Simulation summary

a bilayer of α-In2Se3-type Al2Se3 (fourfold side down) on α-In2Se3-type Al2Se3 (fourfold side up) midway between AcBbA BaAcB and AcBbA CbBaC stacking (sites lettered from the bottom, anions in capitals) was studied in LDA (remark: not checked against measurements), where its energy relative to AcBbA BaAcB stacking equals 12.28 meV per unit cell and its van der Waals gap (distance between facing atomic planes) equals 3.325 Å.

Within r2SCAN+rVV10, polar o-HfO2 co-doped on the cation sublattice with Ca (3.12%) and W (3.12%) (fully relaxed at zero stress, one Hf30CaWO64 special quasirandom structure, uniform switching path that exchanges the polar and spacer layers) (remark: not checked against measurements; another path to the same state is lower) is found to have a ferroelectric switching energy barrier of 75.2 meV per formula unit.

Within r2SCAN+rVV10, a surface Ti atom (bonded to 5 O, and to O of the adsorbate; 0.7 Å below the adsorbate-free surface's top heavy atom) beside intact adsorbed acetic acid on clean anatase TiO2(101) (at a coverage of 0.86/nm²) is found to have a shortest Ti–O bond of 1.82 Å, a maximum bond distance r_max(Ti–O) of 2.09 Å and a surface–adsorbate Ti–O bond length of 2.09 Å.

The etch step (*O)3SiF + CF2(g) → (*O)2SiF-CF2-*O (CF2 inserting into the Si-O back bond) on a-SiO2 surface at a coverage of 4.1 F nm⁻² (before the step the site Si has bonds of 1.56 (to F) and 1.61, 1.62 and 1.64 Å (to O), of which the 1.62 Å one breaks, 1.45 nm² slab cell) was studied in r2SCAN+rVV10 (remark: one patch of a glass that a learned potential made; one site of one small amorphous model; the surface is metastable, as it has a lower form; so low a frequency is only rough), where its lower bound on the imaginary frequency of the transition state equals 73 cm-1.

Al on Ge's site next to a vacancy of O in alpha-quartz GeO2 [P3121] (charge 0, spin 1/2, about C1 symmetry, nucleus: O with 2 Ge at 1.74 to 1.76 Å, 1.76 Å from the atom with the most spin) was studied in r2SCAN on HSE06 geometries, where its ¹⁷O quadrupole coupling constant equals -7.56 MHz and its Voronoi atomic spin population ρ equals 0.077 electrons.

The etch step *GaBr + Br2(g) → *GaBr-Br + Br (on 1 As), where Br is shared with Ga (Br2 splitting its Br-Br bond; once the site has reacted with 1 Br2) on clean GaAs(110) surface (1.35 nm² surface cell) was studied in r2SCAN+rVV10, where its equilibrium length of the product's new Ga-Br bond equals 2.46 Å.

Within PBEsol (partly with r2SCAN force constants) + T-matrix and Boltzmann transport, Ru in an interstitial position (Ru_i) in c-silicon (neutral charge state, spin moment 2 μB, defect density 1×10²⁰ cm⁻³) (remark: the same calculation in r2SCAN missed its lab check; leaves out scattering by the defect's spin or reorientation; from a small supercell, whose images affect the defect strongly) is found to have a lattice thermal conductivity at 300 K with a boundary scattering length of 20 nm of 10.9 W/m·K, a lattice thermal conductivity at 300 K with a boundary scattering length of 100 nm of 18.9 W/m·K and a lattice thermal conductivity at 300 K with a boundary scattering length of 1000 nm of 28.3 W/m·K.

A surface Cu atom (bonded to 8 Cu, and to C of the adsorbate; 0.1 Å above the adsorbate-free surface's top heavy atom; one of 3 alike) beside intact adsorbed Ru(EtCp)2 on uncovered (100) face of copper (at a coverage of 0.99/nm²) was studied in r2SCAN+rVV10 (remark: partly dissociated, with a bond stretched by over 18%), where its shortest Cu–Cu bond length equals 2.50 Å, its longest Cu–Cu bond length equals 2.61 Å and its surface–adsorbate Cu–C bond length equals 2.20 Å.

Au_1 on clean InP(110) (without surface reaction) was studied in HSE06+D3(BJ)//r2SCAN+rVV10 (remark: the same calculation in r2SCAN+rVV10 missed its lab check), where its −E_ads, relative to the free atom (positive for stable adsorption) equals 2.36 eV.

the surface reaction O2(a) → 2 O(a) on rhodium (111) precovered with 1.3 hfac per square nanometre (1.57 nm² cell, hfac: hexafluoroacetylacetonate) was studied in harmonic transition-state theory on optB88-vdW//rev-vdW-DF2 (remark: the same calculation in rev-vdW-DF2 missed its lab check on clean surfaces' barriers), where its log10 of the forward rate coefficient in s⁻¹ at 200 °C equals 11.6, its log10 of the forward rate coefficient in s⁻¹ at 300 °C equals 11.9, its log10 of the forward rate coefficient in s⁻¹ at 400 °C equals 12.0 and its log10 kb (s⁻¹ per site, unit coverages) at 300 °C equals -10.6.

A Zn atom (bonded to 3 O; to 4 O without the defect; 1.89 Å from the defect) at an O vacancy with one H 3.4 Å away (charge -1; as H on metal; the missing O was bonded to 4 Zn; the metals nearest to the vacant site are In at 1.8 Å, Zn at 1.9 Å, Zn at 1.9 Å, Zn at 2.7 Å and Zn at 3.1 Å) in amorphous In-Zn-O with In:Zn = 1:3 was studied in LAK on r2SCAN geometries (remark: such values missed their lab check; a learned potential made the glass; it may ionize in a larger cell; metals trap two of the electrons, and in HSE06 such forms are almost never as stable as charge +1), where its nuclear quadrupole coupling constant C_Q of ⁶⁷Zn equals 27.2 MHz.

P on Ti's site in amorphous Ti42C17N41 (mean over sites) was studied in PBEsol on r2SCAN geometries (remark: not checked against measurements; a learned potential made the glass; only 2 sites gave a value; sites were chosen for an easy hop of the host's atom), where its energy gained on bringing a Ti vacancy from far away to a neighbouring site equals 0.91 eV.